{"compound": "one Ne atom on free-standing monolayer h-BN with a divacancy", "method": "r2SCAN+rVV10", "remark": "r2SCAN+rVV10 missed its lab check on the few such cases measured", "physisorption binding energy E_b (negative for a bound state) [eV]": -0.054, "adsorption energy in the well inside the pore (vs. free gas, negative if bound) [eV]": -0.060}